Simulation summary

| Compound | Space group | System | Method | Remark | Result |
|---|---|---|---|---|---|
| amorphous HfO2 surface carrying 6.7 × 10¹⁴ OH/cm² | - | gain peak (mostly the O-H stretch of hydrogen-bonded OH bonded to two Hf; the higher in wavenumber of 2 such) in the infrared difference spectrum (after less before, reacting groups only, field normal to the surface, 20 cm-1 line width) of the step O-H* + MoO2Cl2 → O-MoO2Cl* + HCl, slab model with a cell area of 1.2 nm² | r²SCAN+rVV10 | not checked against measurements; one small patch, and a learned potential made the glass; the product may have lower forms | increase in infrared intensity per cell (equivalent single line of the same height) 30 km/mol |
| diamond cubic Si | Fd-3m | Se on Si's site next to Se on Si's site, charge +1, spin 1/2, about D3d symmetry, nucleus: Se with 3 Si at 2.40 Å, part of the defect, 2.4 Å from the atom with the most spin, mean of 2 alike | r²SCAN on HSE06 geometries | probably depends on the cell's size; sensitive to the k-mesh; the isotropic part lacks core polarization; in a test radical the isotropic part was over 25% off the all-electron value | ⁷⁷Se isotropic hyperfine constant a_iso 579 MHz; axial part b of the ⁷⁷Se hyperfine interaction (A∥ = a_iso + 2b) 6.12 MHz |
| TiO2:P (rutile, 4 P_Ti and 1 V_Ti in 16 formula units) | - | most favorable arrangement found, P1 symmetry, no external stress | DD-PBE0 on r²SCAN+rVV10 geometries | not checked against measurements; the rutile cell can't hold a distortion that may lower it | calculated band gap 4.10 eV |
| aluminum nitride (AlN) | - | V_N–Y_Al complex, charge +1, atom: Y with 4 N at 2.15 to 2.85 Å, part of the defect | r²SCAN | leaves out electrons in basins with no nucleus | Y Bader charge q (ground state) 1.84 e |
| hafnium diboride (HfB2) | #191 | cleavage fracture on (10-10) planes, isostructural with AlB2, split between atomic planes initially 0.91 Å apart, exposing Hf on one face and B on the opposite face | r²SCAN | r2SCAN probably overstates the clean faces' magnetism | normal traction T_n at rigid opening δ = 0.15 Å 32.3 GPa; normal traction T_n at rigid opening δ = 0.3 Å 49.8 GPa; normal traction T_n at rigid opening δ = 0.45 Å 57.5 GPa; normal traction T_n at rigid opening δ = 0.56 Å 58.9 GPa; normal traction T_n at rigid opening δ = 0.6 Å 58.7 GPa; normal traction T_n at rigid opening δ = 0.8 Å 54.3 GPa |
| Hg-doped GaAs (F-43m, 6.9×10²⁰ cm⁻³, 3.12% of Ga sites substituted) | - | periodic dopants in the neutral charge state, lattice vectors of the r2SCAN-relaxed undoped host, spin-orbit effects omitted | r²SCAN | not checked against measurements | depth of the Fermi level below the VBM 0.203 eV; conduction band minimum relative to the Fermi level 1.023 eV |
| In-Ga-O in the amorphous phase (In:Ga at. ratio 1:5) | - | O atom (bonded to 3 Ga; 2.65 Å from the defect) at an O vacancy (charge 0; the missing O was bonded to 3 Ga; nearest metals Ga at 1.5 Å, Ga at 1.6 Å, Ga at 2.3 Å, In at 3.5 Å and Ga at 3.7 Å) | r²SCAN | such values missed their lab check; a learned potential made the glass | nuclear quadrupole coupling constant C_Q of ¹⁷O 4.34 MHz; asymmetry parameter η of the electric field gradient tensor 0.82 |
| monoclinic zirconia | - | Nb_Zr–C_O complex, charge 0, spin 1/2, on the O site with 4 Zr at a mean 2.21 Å, about C1 symmetry, nucleus: Zr with 6 O at 2.04 to 2.32 Å and 1 C at 2.27 Å, 2.27 Å from the atom with the most spin | DD-PBE0 on HSE06 geometries | hardly checked against measurements for such a metal; this charge is never the stable one; the isotropic part lacks core polarization | axial hyperfine parameter b of ⁹¹Zr (defined by A∥ = a + 2b) -5.33 MHz |
| CH3OH adsorbed on the Ir (100) facet | - | - | rev-vdW-DF2 | - | vibrational zero-point energy change accompanying adsorption 0.05 eV; net atoms-in-molecules (AIM) charge of the adsorbate 0.10 e; work function change upon adsorption at one adsorbate per 1.19 nm² -0.79 eV; largest harmonic frequency of the adsorbed species 3503 1/cm |
| In-Ga-Zn oxide (amorphous, 3:1:1 metal atomic ratio) | - | Zn atom (bonded to 4 O at 1.82 to 2.00 Å), melt-quench model no. 6, without defects | r²SCAN | such values missed their lab check; a learned potential made the glass | C_Q (e²qQ/h) of ⁶⁷Zn -26.2 MHz; asymmetry parameter η of the electric field gradient tensor 0.67 |
| In-Zn-O in the amorphous phase (In:Zn at. ratio 1:2) | - | O atom (bonded to 1 In and 2 Zn at 1.92 to 2.07 Å), melt-quench model no. 3, without defects | r²SCAN | such values missed their lab check; a learned potential made the glass | nuclear quadrupole coupling constant C_Q of ¹⁷O 4.45 MHz; asymmetry parameter η of the electric field gradient tensor 0.20 |
| 4H-silicon carbide | - | H in an interstitial position complexed with Si-site vanadium, 4H polytype, charge -1, spin 1/2, on the hexagonal site of Si, about Cs symmetry, nucleus: Si with 4 C at 1.84 to 1.89 Å, 3.13 Å from the atom with the most spin, mean of 2 alike | HSE | a mean over unlike nuclei or directions | atomic spin population (Voronoi partitioning) 0.006 electrons; net s-electron spin within the atom's projector augmented-wave sphere 0.002 electrons; local p-channel spin population (PAW-sphere projection) 0.004 electrons |
| hexagonal lanthanum oxide | #164 | F_O–Al_La complex, S = 1/2 center of charge 0 and roughly C1 symmetry, on the O site coordinated by 6 La at 2.73 Å on average | DD-PBE0 on HSE06 geometries | the cell is far too small for this state | total net spin on aluminum atoms 0.00 electrons; total net spin on fluorine atoms 0.00 electrons; total net spin on lanthanum atoms 0.54 electrons; total net spin on oxygen atoms 0.45 electrons |
| YAG (YAG) | - | Fe_Y defect | r²SCAN | - | unpaired electron count at charge +1 4; unpaired electron count at charge 0 5; unpaired electron count at charge -1 4; unpaired electron count at charge -2 3; m_loc(Fe), q = +1, PAW-sphere projection 3.67 μ_B; m_loc(Fe), q = 0, PAW-sphere projection 4.12 μ_B |
| amorphous Al2O3 film on amorphous In3GaZn2O8 | - | Al atom (bonded to 3 O at 1.75 to 1.81 Å and 1 In at 2.89 Å; 1.6 Å from the defect's centre; 0.3 Å into the amorphous Al2O3 from the interface) at an O vacancy (charge 0; 0.6 Å into the amorphous In3GaZn2O8 from the interface) in a stack | HSE | one small model of the interface | net charge on Al from ground-state IAO population analysis 1.00 e |
| Nb-for-Zr substitution in amorphous Zr41Si11N48 | - | average over sites | RPBE on r²SCAN geometries | not checked against measurements; a learned potential made the glass; some hops don't start from their lowest state; the electronic state varies in some hops; sites were chosen for an easy hop of the host's atom | hopping barrier to a neighbouring vacant Zr site 1.91 eV |
| the aqueous conversion of [WO(C2HO4)(C2O4)2(H2O)]⁻ (pentagonal bipyramidal, singlet, ligand bound by 5 carboxyl O, protonated at carboxyl O) to [WO2(C2HO4)(C2H2O4)(C2O4)]⁻ (octahedral, singlet, ligand bound by 4 carboxyl O, protonated at carboxyl O ×3) | - | balanced by liquid water; ligand, in any protonation state: oxalate | PBE0-D3(BJ)/SMD//B3LYP-D4 with no outer waters | not checked against measurements | standard-state Gibbs free energy change (25 °C) -9.3 kJ mol⁻¹ |
| GaAlAs2 (P-4m2) containing 1.4×10²¹ S atoms/cm³ in place of 6.25% of the As atoms | - | long-range-ordered alloy, regularly spaced neutral dopants, constrained to the pristine r2SCAN cell | r²SCAN | the same calculation in HSE06 missed its lab check | spin–orbit coupling (SOC) correction to the optical mass for rigid-band filling of the pure host to the same electron density 0.0 % |
| H* on Al/Co-terminated CoAl(110) with 4.4 AlCl* per nm² | - | periodic surface cell of 0.91 square nanometres | RPBE//rev-vdW-DF2 | the same calculation in rev-vdW-DF2 missed its lab check on clean surfaces | formation energy w.r.t. H2 gas -0.52 eV; E_ads − E_ads(clean surface), positive if weaker 0.08 eV |
| H-transfer step from adsorbed CHCHCHCHCHCHO to the Rh(100) surface, CHCHCHCHCHCHO* → CHCHCCHCHCHO* + H* | - | - | rev-vdW-DF2 | - | d(C–H) at the transition state for the bond being cleaved 1.58 Å; modulus of the imaginary harmonic frequency of the transition structure on a rigid slab 774 1/cm; Bader charge on the adsorbate in the transition state (net) -0.86 e; ZPE correction to the forward barrier -0.17 eV |
| pristine palladium (111) substrate | - | C atom (in C2H5; bonded to 3 H and C; one of 2 alike) of reacted GaEt3 (split into C2H5Ga (on Pd) and 2 × C2H5 (on Pd)), at a coverage of 0.95/nm² | RPBE ΔSCF on r²SCAN+rVV10 geometries | its lab check passed, but had no case like this; other products may be lower | C 1s binding energy (referenced to the Fermi level, calibrated to one measured line) 284.00 eV |
| an As dangling bond (backed by one Al, one Ga and one In) with added NH2 near the interface of Al2O3 on As-terminated In0.5Ga0.5As(001) | - | 0.8 Å into the In0.5Ga0.5As from interface 2, the lower As-terminated (001) face of In0.5Ga0.5As against Al2O3 | HISS | one site in one model; the defect moves or rebonds away from this site; the site was built around H, so may be tight; a lower structure may be missing; the passivant also bonds to other atoms; not checked against measurements | E_b (positive = bound) vs. free NH2 radical, E_F = E_VBM of In0.5Ga0.5As 2.32 eV; passivation energy relative to a free NH2 radical (positive for binding), mid-gap Fermi level in In0.5Ga0.5As 2.73 eV |
| zinc oxide (ZnO) | - | V_Zn–Al_Zn complex, charge -1, C1 symmetry, local vibrational mode: the 7th highest of 7 found about its light atoms, in a phonon gap | r²SCAN | the defect has a further local mode, which wasn't calculated | tilt of the defect Al atom's oscillation direction away from the c-axis 28 deg |
| In-Ga-Zn oxide (amorphous, 1:3:2 metal atomic ratio) | - | O atom (bonded to 1 Ga and 3 Zn; 3.38 Å from the defect) at interstitial H (charge -1; as H on metal; nearest metals Zn at 1.6 Å, Ga at 1.9 Å, Ga at 2.7 Å, Zn at 2.7 Å and Zn at 3.6 Å) | HSE06 on r²SCAN geometries | such values missed their lab check; a learned potential made the glass; usually not the lowest form at this charge | nuclear quadrupole coupling constant C_Q of ¹⁷O -2.14 MHz |
| gaseous HfF(NMe2)3 | - | name: tris(dimethylamido)fluorohafnium | binary-encounter-Bethe (BEB) theory on Hartree-Fock orbitals with an ωB97M-V threshold | not checked against measurements | total electron ionization cross section at 10 eV 0.820 Å²; total electron ionization cross section at 12 eV 1.84 Å²; total electron ionization cross section at 15 eV 3.86 Å² |
| SiClCH3 on a C54 TiSi2(131) surface terminated by both Si and Ti atoms (indexed with a < b < c) | - | - | RPBE//rev-vdW-DF2 | the same calculation in rev-vdW-DF2 missed its lab check | ΔE_f [CH4(g)/SiH4(g)/HCl(g)/H2(g) reference] -0.89 eV |
| polar orthorhombic (Pca21) Hf0.5Zr0.5O2 with Ba on 3.12% of the cation sites and compensating vacancies on 1.56% of the O sites | - | Zr16Hf15BaO63 SQS (one configuration), (111) film strained biaxially by +1%, collective polarization reversal, anions crossing the cation planes, Pbcm-mediated | DFT-LDA | not checked against measurements | energy barrier to polarisation reversal, ΔE_b 150.1 meV per formula unit; energy of the polarization-reversed state with respect to the starting state, for a fixed dopant arrangement 2.2 meV per formula unit; c-axis spontaneous polarization, half the polarization change on switching 65.2 μC/cm² |
| AlH(CH3)2 adsorbed on Al-terminated RuAl(100) precovered with 1.9 chd per nm² | - | 1.61 nm² cell, chd: 1,3-cyclohexadiene | rev-vdW-DF2 | - | shortest aluminum-aluminum bond from adsorbate to surface 2.59 Å; d_min(Al–Ru), adsorbate Al to surface Ru 2.65 Å; d_min(C–Al), adsorbate C to surface Al 2.34 Å; d_min(H–Al), adsorbate H to surface Al 1.75 Å; longest intra-adsorbate Al-C bond length 2.08 Å; internal Al-H bond length of the adsorbate 1.76 Å |
| o-ZrO2 (Pca2_1) anion-codoped with N (1.56% of the anion sites) and F (1.56% of the anion sites) | - | zero stress, Zr32O62NF supercell, homogeneous polarization switching via the tetragonal phase | r²SCAN | not checked against measurements | energy barrier to polarisation reversal, ΔE_b 42.4 meV per formula unit; energy of the polarization-reversed state with respect to the starting state, for a fixed dopant arrangement 2.3 meV per formula unit; c-axis spontaneous polarization, half the polarization change on switching 50.0 μC/cm² |
| α-cristobalite SiO2(101) with 4.9 single silanols per nm² | - | band of the antisymmetric Si-C stretch of CH3 bonded to Si (mixed with the skeletal bend at Si bonded to two C, Cl and O; rock of CH3 bonded to Si; one mode per cell) at the reacting site after the step O-H* + SiMe3Cl → O-SiMe2Cl* + CH4, 1.6 nm² cell | GGA-PBEsol | not checked against measurements; the product may have lower forms; rough, from few k-points | absolute IR intensity A per cell (E ∥ surface, both directions summed) 69 km/mol |
| vapor-phase SiF2 insertion into a bond of CoCl2 producing Co(SiClF2)Cl | - | - | PBE0-D3(BJ)//ωB97X-D3(BJ) | the same calculation in ωB97M-V missed its lab check on transition metals' reaction enthalpies; a ground state's spin is unsure | molar reaction enthalpy Δ_rH at T = 298 K -106.0 kJ mol⁻¹ |
| gallium nitride (GaN) | - | Si_Ga–Sc_Ga complex, charge +1, atom: Sc with 4 N at 2.04 to 2.12 Å, part of the defect | r²SCAN ΔSCF | such values missed their lab check, which had only other elements | Sc 2p binding energy minus that of scandium substituting for gallium in charge state 0 0.56 eV; Sc 2p initial-state CLS vs. Sc_Ga (q = 0) 0.58 eV; final-state component of the Sc 2p CLS (vs. Sc_Ga with q = 0) -0.02 eV |